adsorbate-free CoSi2(111) cut to expose an intact Si-Co-Si sandwich layer, surface Si atom (bonded to 3 Co and Si, and to F of the adsorbate; level with the adsorbate-free surface's top heavy atom) beside reacted MoF6 (split into F4Mo (on Co and Si) and 2 × F (on Si)), coverage = 0.91/nm2 by r2SCAN+rVV10 (remark: other products may be lower) → minimum Si–Co bond length 2.21 Å, max. Si-Co bond distance 2.30 Å, Si–Si bond length 2.60 Å, d(Si–F_ads) 1.71 Å